DFT results

crystal  symmetry  expt.  theory  remark  formation enthalpy [eV atom⁻¹]
Hf5Si4  #92  -  r2SCAN  -  -0.8
BaCa2Zn2Ga2  #166  -  r2SCAN+SOC  doubtful: it includes the strain energy of another functional's geometry  -0.4
Li2GeZrSe4  P2/m  -  r2SCAN+rVV10  -  -1.2
In5AlP4Sb2  #8  -  SOGGA  -  -0.1
TlInB2O6  #148  -  r2SCAN  -  -2.0
indium oxide  #12  In2O3 (Ia-3): formation enthalpy = -930.9 kJ/mol (298 K)  PBEsol+D3  doubtful: it includes the strain energy of another functional's geometry  -1.6
CaZnPH  #166  -  PET-OMAD-S (machine-learned potential)  -  -0.7
Ga4AlAs3Sb2  R3m  -  PET-OMat-S (machine-learned potential)  -  -0.2